HSE06 run on substitutional copper (Cu_In) near the interface in an amorphous HfO2-on-In3GaZn2O8 stack, both layers amorphous, d = 0.6 Å from interface 2 into a-In3GaZn2O8, local coordination 6 × O (remark: one site in one model; one charge is only metastable; includes rebonding) finished: vertical level above valence band of amorphous In3GaZn2O8 (charge -2 to -1) = 2.31 eV, relaxation energy after the vertical transition (charge -2 to -1) = 1.21 eV, mass-weighted displacement ΔQ between the charge states (-1/-2) = 4.6 amu^½ Å